First-principles data

AlH(CH3)2/RuAl(100) (Al-terminated) by detailed balance with unit sticking on RPBE//rev-vdW-DF2 (remark: the same calculation in rev-vdW-DF2 missed its lab check on binding energies) → log10(k_des/s⁻¹) at 200 °C 5.8, log10(k_des/s⁻¹) at 300 °C 8.0, log10(k_des/s⁻¹) at 400 °C 9.5
Al(C2H5)F2 adsorbed on Al/Rh-terminated RhAl(110) by detailed balance with unit sticking on r2SCAN+rVV10//rev-vdW-DF2 (remark: the same calculation in rev-vdW-DF2 missed its lab check on binding energies) → log10(k_des/s⁻¹) at 200 °C -4.7, log10(k_des/s⁻¹) at 300 °C -0.7, log10(k_des/s⁻¹) at 400 °C 2.0
CH3OH adsorbed on the Al-terminated θ-CuAl2(001) surface by detailed balance with unit sticking on r2SCAN+rVV10//rev-vdW-DF2 (remark: the same calculation in rev-vdW-DF2 missed its lab check on binding energies) → log10(k_des/s⁻¹) at 200 °C 7.3, log10(k_des/s⁻¹) at 300 °C 8.8, log10(k_des/s⁻¹) at 400 °C 9.8
AlH3(N(CH3)3) on NiAl(110) terminated by both Al and Ni by detailed balance with unit sticking on rev-vdW-DF2 (remark: this method missed its lab check on binding energies) → log10(k_des/s⁻¹) at 200 °C -2.9, log10(k_des/s⁻¹) at 300 °C 0.6, log10(k_des/s⁻¹) at 400 °C 3.0
CH3NH2 adsorbed on the Mo(321) surface by detailed balance with unit sticking on rev-vdW-DF2 (remark: this method missed its lab check on binding energies) → log10(k_des/s⁻¹) at 200 °C 2.5, log10(k_des/s⁻¹) at 300 °C 4.9, log10(k_des/s⁻¹) at 400 °C 6.5
(110)-oriented CoAl with Al(CH3CH(CH2)CH3)2F adsorbed on its Al/Co-terminated surface by detailed balance with unit sticking on rev-vdW-DF2 (remark: this method missed its lab check on binding energies; some starts fell apart, so it may be short-lived) → log10(k_des/s⁻¹) at 200 °C -1.8, log10(k_des/s⁻¹) at 300 °C 1.9, log10(k_des/s⁻¹) at 400 °C 4.5
WOF3 adsorbed on the Si-terminated (112) surface of tetragonal WSi2 by detailed balance with unit sticking on optB88-vdW//rev-vdW-DF2 (remark: the same calculation in rev-vdW-DF2 missed its lab check on binding energies; some starts fell apart, so it may be short-lived) → log10(k_des/s⁻¹) at 200 °C -16.1, log10(k_des/s⁻¹) at 300 °C -10.0, log10(k_des/s⁻¹) at 400 °C -5.8
OCHNCO adsorbed on the Cu(111) surface by detailed balance with unit sticking on r2SCAN+rVV10//rev-vdW-DF2 (remark: the same calculation in rev-vdW-DF2 missed its lab check on binding energies) → log10(k_des/s⁻¹) at 200 °C 4.7, log10(k_des/s⁻¹) at 300 °C 7.0, log10(k_des/s⁻¹) at 400 °C 8.6